Calculated properties

* SiHBr₃ (P2₁2₁2₁): HSE06 hybrid DFT theoretical minimum direct band gap 5.75 eV
* Sb₃O₆TeCl (Cm): r2SCAN+D3 V/N 22 Å^3/atom